First-principles data

An In atom (with a share of the trapped electrons; neighbours O at 2.13, 2.17 and 2.20 Å; nearest metal Zn at 2.58 Å; 2.58 Å from the defect) at interstitial H (charge -1; as a hydroxyl; nearest metals Ga at 2.4 Å, Zn at 2.5 Å, Zn at 2.5 Å, In at 2.6 Å and In at 3.1 Å) in low-density a-InGaZnO4 (ρ = 5.24 g/cm³) was studied in HSE06 ΔSCF on r2SCAN geometries (remark: not checked against measurements; a learned potential made the glass; metals trap two of the electrons, and in HSE06 such forms are almost never as stable as charge +1; includes a lasting rearrangement of the glass; without the cell's charged background, about 0.2 eV higher per unit of positive charge), where its core-level In 3d binding-energy shift (relative to its element's mean in the defect-free film) equals -0.33 eV.
the aqueous cleavage of the Si-B bond of SiH2(OH)-BH3⁻ (a cluster model of boron-doped silicon) by HF (3 more waters included explicitly, 1 mol dm⁻³ etchant, proceeds directly with no adduct) was studied in PBE0-D3(BJ)/SMD//B3LYP-D4 (remark: this method missed its lab check), where its Gibbs energy barrier at 25 °C (largest rise from the reactants or any minimum reached first) equals 73.2 kJ/mol and its log10 of the Eyring rate per bond in s⁻¹ (25 °C, 1 mol/L of etchant) equals 0.0.
Within r2SCAN+rVV10, wurtzite ZnO doped with Y (8.33% of cation sites), charge-compensated by cation vacancies (4.17% of cation sites) (fully relaxed Zn42Y4O48 supercell, one special quasi-random structure) (remark: the cell is held, and may deform if free) is found to have a mean Born effective charge of Zn (perpendicular to c) of 2.07 e, a mean Born effective charge of Zn (along c) of 2.11 e, a mean Born effective charge of Y (perpendicular to c) of 3.69 e, a mean Born effective charge of Y (along c) of 3.84 e, a mean Born effective charge of O (perpendicular to c) of -2.12 e and a mean Born effective charge of O (along c) of -2.17 e.
Within r2SCAN+rVV10, tetragonal (P42/nmc) Hf0.5Zr0.5O2 with Y on 6.25% of the cation sites and F on 3.12% of the anion sites (stress-free, one quasi-random Hf15Zr15Y2O62F2 cell) is found to have an effective coordination number of Y of 7.6, a mean bond length of Y of 2.298 Å, an effective coordination number of Hf of 6.4, a mean bond length of Hf of 2.130 Å, an effective coordination number of Zr of 6.8 and a mean bond length of Zr of 2.158 Å.
a Si dangling bond (backed by three N) near the interface of SiO2 on Si3N4 (6.8 Å into the amorphous Si3N4 from interface 1, Fermi level at the VBM of amorphous Si3N4, against H2 molecules) was studied in HISS (remark: one site in one model; a nearby site is lower; a lower state of another sort isn't counted; not checked against measurements), where its formation energy from the H-passivated site (charge 0) equals 1.63 eV.
the reaction Ni(tmeda)(CH3)Cl* → Ni(tmeda)Cl* + CH3* on Al/Ni-terminated NiAl(110) (tmeda: tetramethylethylenediamine) was studied in optB88-vdW//rev-vdW-DF2 (remark: the same calculation in rev-vdW-DF2 missed its lab check; a bond is so stretched that an adsorbate may be little more than its pieces; the saddle has no imaginary mode on a rigid slab), where its activation barrier from the adsorbed reactant equals 0.18 eV.
Within PBEsol on HSE06 geometries, gallium at the silicon position in 4H-SiC (P63mc) (4H polytype, charge 0, spin 1/2, on the hexagonal site of Si, about C1 symmetry, nucleus: Si with 4 C at 1.85 to 1.89 Å, 1.85 Å from the atom with the most spin) is found to have a net spin on the atom (in its Voronoi cell) of 0.003 electrons.
Within PBE0-D3(BJ), the gas-phase reaction Ti(NHMe)(OMe)3 → TiH(OMe)3 + HN=CH2 is found to have a magnitude of the transition state's imaginary frequency of 107 cm-1, a C-H distance in the transition state (breaking bond) of 2.055 Å, a Ti-N distance in the transition state (breaking bond) of 2.379 Å and a Ti-H distance in the transition state (forming bond) of 1.746 Å.